Computed values

When intermetallic Mg5Co in P4/mmm, no. 123 is calculated with MACE-MPA-0 (machine-learned potential) (remark: doubtful: it relaxed to a cell whose proportions differ from the given one's by over 8%), the formation enthalpy is 0.07 eV atom⁻¹.
When intermetallic YRhZn in Cmcm, no. 63 is calculated with r²SCAN, the formation enthalpy is -0.75 eV atom⁻¹.
We ran PBEsol+D3 on Mg2Cd2HgTe5 (magnesium cadmium mercury telluride) in Imm2, no. 44 (remark: doubtful: it includes the strain energy of another functional's geometry) and found that its formation enthalpy is -0.45 eV atom⁻¹.
We ran LDA on Hg4SeTe3 in Pm (remark: doubtful: it includes the strain energy of another functional's geometry) and found that its formation enthalpy is -0.14 eV atom⁻¹.
We ran r²SCAN on intermetallic NiLi7 in Fm-3m, no. 225 and found that its formation enthalpy is 0.12 eV atom⁻¹.
When PtS4Se2Sn2 in C2/m, no. 12 is calculated with rev-vdW-DF2, the formation enthalpy is -0.46 eV atom⁻¹.
We ran SCAN on intermetallic TiIrRhAl6 in P4mm, no. 99 (remark: doubtful: it includes the strain energy of another functional's geometry) and found that its formation enthalpy is -0.58 eV atom⁻¹.
When C2InO6Rb in R-3, no. 148 is calculated with LDA, the formation enthalpy is -1.81 eV atom⁻¹.
When intermetallic BaAg2Ga2 in I4/mmm, no. 139 is calculated with SevenNet-l3i5 (machine-learned potential) (remark: doubtful: it relaxed to a cell whose proportions differ from the given one's by over 8%), the formation enthalpy is -0.34 eV atom⁻¹.
When intermetallic AgSc4Zr in P4/mmm, no. 123 is calculated with optB88-vdW, the formation enthalpy is -0.07 eV atom⁻¹.
When KLiSe (potassium lithium selenide) in P-6m2, no. 187 is calculated with SevenNet-0 (machine-learned potential), the formation enthalpy is -1.18 eV atom⁻¹.
We ran rev-vdW-DF2 on BrILa2Pt2 in C2/m, no. 12 and found that its formation enthalpy is -1.53 eV atom⁻¹.
When ZrS2 in Fd-3m is calculated with WC, the formation enthalpy is -1.70 eV atom⁻¹. As measured, ZrS2 (P-3m1) has a formation enthalpy of -135.3 kcal/mol (298 K).
When intermetallic WCu2 in I4/mmm, no. 139 is calculated with HSE06, the formation enthalpy is 0.36 eV atom⁻¹.
We ran SevenNet-0 (machine-learned potential) on NbSi5C4Ge2 in P3m1 and found that its formation enthalpy is 0.11 eV atom⁻¹.
We ran r²SCAN on intermetallic NbNi5 in Cmmm, no. 65 and found that its formation enthalpy is -0.15 eV atom⁻¹.